DFT results

Calculations on LiCmOSe [P4/nmm] with r2SCAN shifted to the HSE06 gap yield a refractive index extrapolated to infinite wavelength of 2.35, an electronic dielectric constant of 5.54, a n at 589 nm of 2.46, a Δn (long-wavelength limit) of 0.088, a birefringence value (Δn) at λ = 589 nm of 0.106 and an Abbe value of 17.
Calculations on KNiFe2Br8 [P1] with r2SCAN+U+rVV10 shifted to the HSE06 gap yield a refractive index extrapolated to infinite wavelength of 2.00, an electronic dielectric constant of 3.99, a n at 589 nm of 2.13, a Δn (long-wavelength limit) of 0.041, a birefringence value (Δn) at λ = 589 nm of 0.054 and an optical absorption edge at 1 μm⁻¹ (direct transitions only) of 1.66 eV.
With r2SCAN+U shifted to the HSE06 gap, we obtain for NaLaNiWO6 [P21/m] a refractive index extrapolated to infinite wavelength of 2.14, an electronic dielectric constant of 4.57, a n at 589 nm of 2.20, a Δn (long-wavelength limit) of 0.064, a birefringence value (Δn) at λ = 589 nm of 0.071 and an Abbe value of 26.
With r2SCAN+rVV10 shifted to the HSE06 gap, we obtain for monoclinic rubidium dysprosium bismuth telluride (Rb3DyBi2Te6) [C2/m] a refractive index extrapolated to infinite wavelength of 2.98, an electronic dielectric constant of 8.88, a n at 589 nm of 3.70, a Δn (long-wavelength limit) of 0.346, a birefringence value (Δn) at λ = 589 nm of 0.817 and an optical absorption edge at 1 μm⁻¹ (direct transitions only) of 2.45 eV.
Calculations on monoclinic lithium manganese protactinium oxide (LiMnPaO5) [C2/c] with r2SCAN+U shifted to the HSE06 gap yield a refractive index extrapolated to infinite wavelength of 2.36, an electronic dielectric constant of 5.55, a n at 589 nm of 2.46, a Δn (long-wavelength limit) of 0.264, a birefringence value (Δn) at λ = 589 nm of 0.288 and an Abbe value of 17.
Calculations on monoclinic BrF2Ir [C2/m] with r2SCAN+rVV10 shifted to the HSE06 gap yield a refractive index extrapolated to infinite wavelength of 2.04, an electronic dielectric constant of 4.16, a n at 589 nm of 2.12, a Δn (long-wavelength limit) of 0.401, a birefringence value (Δn) at λ = 589 nm of 0.463 and an Abbe value of 16.
With r2SCAN+rVV10 shifted to the HSE06 gap, we obtain for Rb2CdU3S8 [R3m] a refractive index extrapolated to infinite wavelength of 2.29, an electronic dielectric constant of 5.26, a n at 589 nm of 2.93, a Δn (long-wavelength limit) of 0.520, a birefringence value (Δn) at λ = 589 nm of 1.311 and an optical absorption edge at 1 μm⁻¹ (direct transitions only) of 2.23 eV.
With r2SCAN+rVV10 shifted to the HSE06 gap, we obtain for trigonal sodium thallium cerium chloride (NaTlCeCl6) [P-31c] a refractive index extrapolated to infinite wavelength of 1.88, an electronic dielectric constant of 3.52, a n at 589 nm of 2.06, a Δn (long-wavelength limit) of 0.001, a birefringence value (Δn) at λ = 589 nm of 0.043 and an optical absorption edge at 1 μm⁻¹ (direct transitions only) of 2.26 eV.
With r2SCAN+rVV10 shifted to the HSE06 gap, we obtain for orthorhombic BaCuLaSSe2 [Cmcm] a refractive index extrapolated to infinite wavelength of 2.51, an electronic dielectric constant of 6.28, a n at 589 nm of 2.69, a Δn (long-wavelength limit) of 0.067, a birefringence value (Δn) at λ = 589 nm of 0.068 and an optical absorption edge at 1 μm⁻¹ (direct transitions only) of 2.59 eV.
Calculations on monoclinic BaCsHO4Si [P21] with r2SCAN shifted to the HSE06 gap yield a refractive index extrapolated to infinite wavelength of 1.64, an electronic dielectric constant of 2.70, a n at 589 nm of 1.66, a Δn (long-wavelength limit) of 0.017, a birefringence value (Δn) at λ = 589 nm of 0.018 and an Abbe value of 55.
With r2SCAN+U shifted to the HSE06 gap, we obtain for MgFeGe2O6 [C2/c] a refractive index extrapolated to infinite wavelength of 1.86, an electronic dielectric constant of 3.46, a n at 589 nm of 1.90, a Δn (long-wavelength limit) of 0.034, a birefringence value (Δn) at λ = 589 nm of 0.041 and an optical absorption edge at 1 μm⁻¹ (direct transitions only) of 3.55 eV.
With r2SCAN shifted to the HSE06 gap, we obtain for tetragonal potassium scandium aluminum oxide (K2ScAlO4) [I-4] a refractive index extrapolated to infinite wavelength of 1.66, an electronic dielectric constant of 2.75, a n at 589 nm of 1.68, a Δn (long-wavelength limit) of 0.014, a birefringence value (Δn) at λ = 589 nm of 0.014 and an Abbe value of 46.
With r2SCAN+rVV10 shifted to the HSE06 gap, we obtain for orthorhombic mercury zinc sulfide (HgZnS2) [Pnma] a refractive index extrapolated to infinite wavelength of 2.54, an electronic dielectric constant of 6.47, a n at 589 nm of 2.82, a Δn (long-wavelength limit) of 0.212, a birefringence value (Δn) at λ = 589 nm of 0.419 and an optical absorption edge at 1 μm⁻¹ (direct transitions only) of 2.06 eV.
With r2SCAN shifted to the HSE06 gap, we obtain for trigonal calcium beryllium arsenide (CaBe2As2) [P-3m1] a refractive index extrapolated to infinite wavelength of 2.97, an electronic dielectric constant of 8.84, a n at 589 nm of 3.34, a Δn (long-wavelength limit) of 0.128, a birefringence value (Δn) at λ = 589 nm of 0.246 and an optical absorption edge at 1 μm⁻¹ (direct transitions only) of 2.46 eV.
Calculations on hexagonal Cs-Rb-Na-Bi compound Cs4RbNaBi2 [P-6m2] with r2SCAN+rVV10 shifted to the HSE06 gap yield a refractive index extrapolated to infinite wavelength of 2.81, an electronic dielectric constant of 7.87, a n at 589 nm of 2.91, a Δn (long-wavelength limit) of 0.049, a birefringence value (Δn) at λ = 589 nm of 0.730 and an optical absorption edge at 1 μm⁻¹ (direct transitions only) of 0.81 eV.
With r2SCAN shifted to the HSE06 gap, we obtain for orthorhombic lithium yttrium zirconium oxide (Li3Y3ZrO8) [C222] a refractive index extrapolated to infinite wavelength of 1.84, an electronic dielectric constant of 3.40, a n at 589 nm of 1.87, a Δn (long-wavelength limit) of 0.006, a birefringence value (Δn) at λ = 589 nm of 0.007 and an Abbe value of 44.
Calculations on Li2BiIO6 [R-3] with r2SCAN shifted to the HSE06 gap yield a refractive index extrapolated to infinite wavelength of 2.07, an electronic dielectric constant of 4.27, a n at 589 nm of 2.14, a Δn (long-wavelength limit) of 0.110, a birefringence value (Δn) at λ = 589 nm of 0.133 and an Abbe value of 18.
With r2SCAN shifted to the HSE06 gap, we obtain for Ga2Al4O9 [P-3c1] a refractive index extrapolated to infinite wavelength of 1.78, an electronic dielectric constant of 3.16, a n at 589 nm of 1.79, a Δn (long-wavelength limit) of 0.018, a birefringence value (Δn) at λ = 589 nm of 0.018 and an Abbe value of 75.
Calculations on monoclinic ClCrLaO4 [C2/m] with r2SCAN shifted to the HSE06 gap yield a refractive index extrapolated to infinite wavelength of 2.03, an electronic dielectric constant of 4.11, a n at 589 nm of 2.12, a Δn (long-wavelength limit) of 0.157, a birefringence value (Δn) at λ = 589 nm of 0.180 and an Abbe value of 15.
With r2SCAN+rVV10 shifted to the HSE06 gap, we obtain for Tl2InBr5 [I4mm] a refractive index extrapolated to infinite wavelength of 1.97, an electronic dielectric constant of 3.87, a n at 589 nm of 2.04, a Δn (long-wavelength limit) of 0.061, a birefringence value (Δn) at λ = 589 nm of 0.072 and an Abbe value of 19.
With r2SCAN+rVV10 shifted to the HSE06 gap, we obtain for monoclinic thallium strontium protactinium bromide (Tl2SrPaBr8) [P2/m] a refractive index extrapolated to infinite wavelength of 1.80, an electronic dielectric constant of 3.24, a n at 589 nm of 1.83, a Δn (long-wavelength limit) of 0.076, a birefringence value (Δn) at λ = 589 nm of 0.083 and an Abbe value of 33.
Calculations on orthorhombic BiFO4S [Pnma] with r2SCAN shifted to the HSE06 gap + SOC yield a refractive index extrapolated to infinite wavelength of 1.84, an electronic dielectric constant of 3.38, a n at 589 nm of 1.88, a Δn (long-wavelength limit) of 0.016, a birefringence value (Δn) at λ = 589 nm of 0.022 and an Abbe value of 27.
With r2SCAN shifted to the HSE06 gap, we obtain for tetragonal AsMnOSc [P4/nmm] a refractive index extrapolated to infinite wavelength of 3.31, an electronic dielectric constant of 11.0, a n at 589 nm of 4.26, a Δn (long-wavelength limit) of 0.282, a birefringence value (Δn) at λ = 589 nm of 0.101 and an optical absorption edge at 1 μm⁻¹ (direct transitions only) of 1.56 eV.
Calculations on tetragonal calcium magnesium neptunium nitride (Ca2MgNpN4) [I4/mmm] with r2SCAN shifted to the HSE06 gap yield a refractive index extrapolated to infinite wavelength of 2.51, an electronic dielectric constant of 6.30, a n at 589 nm of 2.65, a Δn (long-wavelength limit) of 0.058, a birefringence value (Δn) at λ = 589 nm of 0.010 and an Abbe value of 13.